Simulation summary

## hydroxylated (1̄11) face of monoclinic-phase ZrO₂ bearing 4.5 bridging OH groups per square nanometer, surface Zr atom (bonded to 6 O, and to C of the adsorbate; 1.6 Å below the adsorbate-free surface's top heavy atom) beside intact adsorbed Pt(MeCp)Me3, coverage 0.75 per nm²
r2SCAN ΔSCF on r2SCAN+rVV10 geometries results
remark: its lab check passed, but had no case like this; less sure for a transition metal in a compound
Zr 3d5/2 relative binding energy (substrate line set to zero): -0.30 eV
Zr 3d5/2 initial-state shift vs. the substrate line: -0.29 eV
final-state term of ΔE_B(Zr 3d5/2) relative to the substrate peak: -0.01 eV